When Cs2InBiI6 in R3 (sheared by +0.75% between the [1-100] and [0001] axes) is calculated with PBEsol, the average nearest-neighbor distance is 3.244 Å, the shortest bond length from I to its first coordination sphere is 3.063 Å and the d$_{max}$ from I to its first coordination shell is 3.211 Å.

When monoclinic AuAgCl$_{5}$ in C2/m, No. 12 is calculated with r2SCAN, the average nearest-neighbor distance is 2.330 Å, the length of lattice vector a is 11.75 Å, the lattice parameter b is 4.830 Å, the unit-cell parameter c is 7.516 Å, the ∠(a, c) of the conventional cell is 111.4 deg and the mean distance between the Cl site and its first-shell neighbors is 2.336 Å.

We ran r2SCAN on TaPt2 in Fd-3m (on the lattice of TaCo2) and found that its average nearest-neighbor distance is 2.526 Å and its Pt-site bond length averaged over the 6 nearest neighbours is 2.389 Å.

We ran HSE06 on AcInOSe2 in P4/nmm (on the lattice of AcInOS2) and found that its average nearest-neighbor distance is 2.462 Å and its mean distance between the Se site and its first-shell neighbors is 2.499 Å.

When orthorhombic TiOF$_{2}$ in Cmmm, No. 65 (at the lattice parameters of NbOF$_{2}$) is calculated with r2SCAN, the average nearest-neighbor distance is 1.981 Å and the Ti-site bond length averaged over the 6 nearest neighbours is 2.001 Å.

We ran HSE06 on Cs2InF5 in P4/mmm (+1.5% biaxial strain in the (001) plane, other dimensions held) and found that its average nearest-neighbor distance is 2.368 Å, its shortest bond length from Cs to its first coordination sphere is 3.252 Å and its d$_{max}$ from Cs to its first coordination shell is 3.433 Å.

When Zr2Ir2SnAl in P-6m2 (on the lattice of Zr2Ir2GaAl) is calculated with r2SCAN, the average nearest-neighbor distance is 2.666 Å and the Sn-site bond length averaged over the 11 nearest neighbours is 2.879 Å.

When a sheet of SnMoS4 (+0.8% biaxial strain in its plane) is calculated with r2SCAN, the average nearest-neighbor distance is 2.447 Å, the geometric thickness (center to center of the outermost atoms) is 3.152 Å, the shortest bond length from Sn to its first coordination sphere is 2.594 Å and the d$_{max}$ from Sn to its first coordination shell is 2.737 Å.

When orthorhombic YNiCu in Pmma, No. 51 (+2% equibiaxial strain in (100), other strain components zero) is calculated with r2SCAN, the average nearest-neighbor distance is 2.557 Å, the shortest bond length from Y to its first coordination sphere is 2.956 Å and the d$_{max}$ from Y to its first coordination shell is 3.215 Å.

When orthorhombic V$_{2}$Pd$_{2}$GeSi in Pmc2$_{1}$, No. 26 (at the lattice parameters of Ta$_{2}$Pd$_{2}$GeSi) is calculated with r2SCAN, the average nearest-neighbor distance is 2.488 Å and the V-site bond length averaged over the 13 nearest neighbours is 2.919 Å.

When monoclinic Nd$_{2}$Zr$_{2}$O$_{7}$ in C2/m, No. 12 (at the lattice parameters of Gd$_{2}$Zr$_{2}$O$_{7}$) is calculated with PBEsol, the average nearest-neighbor distance is 2.027 Å and the Nd-site bond length averaged over the 6 nearest neighbours is 2.320 Å.

When monoclinic C$_{6}$H$_{8}$N$_{2}$O$_{2}$Se in P2$_{1}$/c, No. 14 (at the lattice parameters of C$_{6}$H$_{8}$N$_{2}$O$_{2}$S) is calculated with rVV10, the average nearest-neighbor distance is 1.190 Å and the Se-site bond length averaged over the 4 nearest neighbours is 1.769 Å.

We ran r2SCAN on ZrHf2GeO8 in Cm (on the lattice of ZrTi2GeO8) and found that its average nearest-neighbor distance is 1.913 Å and its Hf-site bond length averaged over the 6 nearest neighbours is 2.006 Å.

When orthorhombic ReZrSe$_{4}$ in Cmmm, No. 65 (at the lattice parameters of ReTiSe$_{4}$) is calculated with r2SCAN, the average nearest-neighbor distance is 2.454 Å and the Zr-site bond length averaged over the 6 nearest neighbours is 2.571 Å.

We ran PBEsol on monoclinic InAlSb$_{2}$ in Cm, No. 8 (at the lattice parameters of GaAlSb$_{2}$) and found that its average nearest-neighbor distance is 2.761 Å and its In-site bond length averaged over the 10 nearest neighbours is 3.199 Å.

We ran HSE06 on trigonal NaFeAlH$_{6}$ in P312, No. 149 (+1.5% equibiaxial strain in (0001), other strain components zero) and found that its average nearest-neighbor distance is 1.695 Å, its shortest bond length from Fe to its first coordination sphere is 1.604 Å and its d$_{max}$ from Fe to its first coordination shell is 1.604 Å.

We ran r2SCAN on Ag2AuSn in P3m1 (on the lattice of Ag2CuSn) and found that its average nearest-neighbor distance is 2.795 Å and its Au-site bond length averaged over the 12 nearest neighbours is 2.951 Å.

When Hf6CoSe2 in P-62m (+2.4% uniaxial strain along [1-100], other dimensions held) is calculated with r2SCAN, the average nearest-neighbor distance is 2.711 Å, the shortest bond length from Co to its first coordination sphere is 2.523 Å and the d$_{max}$ from Co to its first coordination shell is 2.538 Å.

When Ag8In3Sn in R3m (on the lattice of Cu8In3Sn) is calculated with r2SCAN, the average nearest-neighbor distance is 2.635 Å and the Ag-site bond length averaged over the 6 nearest neighbours is 2.501 Å.

We ran HSE06 on monoclinic Rb$_{6}$H$_{4}$ClF in C2/m, No. 12 (at the lattice parameters of K$_{6}$H$_{4}$ClF) and found that its average nearest-neighbor distance is 2.833 Å and its Rb-site bond length averaged over the 6 nearest neighbours is 2.887 Å.

When trigonal CsHgScF$_{6}$ in P312, No. 149 (at the lattice parameters of CsHgGaF$_{6}$) is calculated with HSE06, the average nearest-neighbor distance is 2.154 Å and the Sc-site bond length averaged over the 6 nearest neighbours is 2.020 Å.

When cubic GaP in Pa$\bar{3}$, No. 205 (at the lattice parameters of GaAs) is calculated with r2SCAN, the average nearest-neighbor distance is 2.348 Å and the P-site bond length averaged over the 4 nearest neighbours is 2.479 Å.

When cubic CuCl in F$\bar{4}$3m, No. 216 (at the lattice parameters of CuBr) is calculated with r2SCAN, the average nearest-neighbor distance is 2.449 Å and the Cl-site bond length averaged over the 4 nearest neighbours is 2.449 Å.

We ran PBEsol on tetragonal SrCuGe$_{3}$ in I4mm, No. 107 (at the lattice parameters of SrPdGe$_{3}$) and found that its average nearest-neighbor distance is 2.647 Å and its Cu-site bond length averaged over the 5 nearest neighbours is 2.489 Å.

When rhombohedral Cd$_{3}$HgSTe$_{3}$ in R3m, No. 160 (at the lattice parameters of Pb$_{3}$HgSTe$_{3}$) is calculated with PBEsol, the average nearest-neighbor distance is 2.809 Å and the Cd-site bond length averaged over the 6 nearest neighbours is 3.133 Å.

We ran r2SCAN on trigonal Ti$_{2}$W$_{2}$Cu$_{3}$ in P3m1, No. 156 (at the lattice parameters of Ta$_{2}$Ti$_{2}$Cu$_{3}$) and found that its average nearest-neighbor distance is 2.509 Å and its mean distance between the W site and its first-shell neighbors is 2.892 Å.

We ran HSE06 on hexagonal LuAgO$_{2}$ in P6$_{3}$/mmc, No. 194 (under +2.25% shear between [0001] and [1$\bar{1}$00]) and found that its average nearest-neighbor distance is 2.111 Å, its shortest bond length from Lu to its first coordination sphere is 2.243 Å and its d$_{max}$ from Lu to its first coordination shell is 2.243 Å.

When brookite TiO$_{2}$ (under +2.25% shear between [001] and [010]) is calculated with r2SCAN, the average nearest-neighbor distance is 1.889 Å, the shortest bond length from Ti to its first coordination sphere is 1.871 Å and the d$_{max}$ from Ti to its first coordination shell is 2.087 Å.

We ran r2SCAN on hexagonal HfAuGa in P$\bar{6}$2m, No. 189 (at the lattice parameters of HfRhGa) and found that its average nearest-neighbor distance is 2.662 Å and its Au-site bond length averaged over the 9 nearest neighbours is 2.716 Å.

When orthorhombic YPdGeSi in Cmcm, No. 63 (+1.5% equibiaxial strain in (010), other strain components zero) is calculated with r2SCAN, the average nearest-neighbor distance is 2.634 Å, the shortest bond length from Si to its first coordination sphere is 2.428 Å and the d$_{max}$ from Si to its first coordination shell is 2.441 Å.

When trigonal Rh$_{4}$NiCu$_{5}$ in P3m1, No. 156 (+1% equibiaxial strain in (0001), other strain components zero) is calculated with PBEsol, the average nearest-neighbor distance is 2.565 Å, the shortest bond length from Rh to its first coordination sphere is 2.541 Å and the d$_{max}$ from Rh to its first coordination shell is 2.657 Å.

We ran r²SCAN+rVV10 on monoclinic GeSbTe$_{3}$ in P2$_{1}$/m, No. 11 (under +0.75% shear between [010] and [100]) and found that its average nearest-neighbor distance is 2.876 Å, its shortest bond length from Ge to its first coordination sphere is 2.762 Å and its d$_{max}$ from Ge to its first coordination shell is 3.139 Å.